Calculated properties

compound; space group; method; remark; ΔEf [eV/atom]
trigonal CdAl2GeO6; P-3m1; LDA; doubtful: it includes the strain energy of another functional's geometry; -2.3